DFT results

Compound; Symmetry; System; Theory; net magnetization [Bohr magnetons per atom]
Mn2Ge; P63/mmc, hexagonal; magnetic ordering: ferromagnetic; LDA; 1.52